DFT results

We ran HSE06 on r2SCAN geometries on an O atom (bonded to 1 In, 1 Ga and 1 Zn; 3.67 Å from the defect) at an O vacancy holding one H (charge -1; as H on metal; the missing O was bonded to 1 In, 2 Ga and 1 Zn; nearest metals Zn at 1.8 Å, Ga at 2.2 Å, Ga at 2.4 Å, In at 2.5 Å and Ga at 2.9 Å) in glassy InGaZnO4 (remark: such values missed their lab check; a learned potential made the glass; it may ionize in a larger cell; metals trap two of the electrons, and in HSE06 such forms are almost never as stable as charge +1; includes a lasting rearrangement of the glass) and found that its ¹⁷O NMR quadrupolar coupling parameter C_Q is 5.92 MHz.